At the PBEsol level, MgCuP in Pnma (remark: doubtful: it includes the strain energy of another functional's geometry) shows a formation energy of -0.47 eV atom⁻¹.

According to PET-OMat-S+D3(BJ) (machine-learned potential), CdMnS2 in Cm (+1.6% uniaxial strain along [100]) has a V/N of 23.2 Å3/atom.

According to MACE-MPA-0 (machine-learned potential), rock-salt NbC in Fm-3m (on the lattice of NbN) has a G_VRH of 195.3 GPa, an E_Hill of 502.3 GPa, a second-order elastic constant C11 of 774.0 GPa, a second-order elastic constant C12 of 199.9 GPa and a second-order elastic constant C44 of 150.2 GPa. As measured, unstrained NbC (Fm-3m) has a Young's modulus of 580 GPa. As measured, unstrained NbC (cubic, Fm-3m) has a shear modulus of 200 GPa (293 K). As measured, unstrained NbC (rock salt, Fm-3m) has a C11 of 620 GPa (single crystal), a C12 of 200 GPa (single crystal) and a C44 of 150 GPa (single crystal).

According to r²SCAN, CFTS in Fmm2 (+2.25% shear strain between [010] and [100]) has a net magnetization of 0.00 μB/atom.

According to r2SCAN+rVV10, MgSnSeTe in P-6m2 has a formation energy of -0.46 eV atom⁻¹.

According to SevenNet-l3i5 (machine-learned potential), Mn2Ni4HgSi in R-3m has a lowest q = 0 optical phonon frequency ν_opt (minus sign if imaginary) of 68.65 cm⁻¹.

At the PBEsol level, SrBiCuO3 in Cmcm (remark: doubtful: it includes the strain energy of another functional's geometry) shows a formation energy of -1.44 eV atom⁻¹.

According to WC, Li3AsO4 in Pmn21 has a computed lowest direct band-gap energy E_dir of 4.237 eV.